Simulation summary

HSE06 gives a Ca atom occupying a Hf lattice site paired with a N atom occupying an O lattice site (Ca_Hf–N_O) in monoclinic HfO2 (charge +1, spin 1, on the O site with 3 Hf at a mean 2.08 Å, about C1 symmetry, nucleus: O with 3 Hf at 2.07 to 2.12 Å, 2.55 Å from the atom with the most spin) a net p spin on the atom (in its PAW sphere) of 0.050 electrons.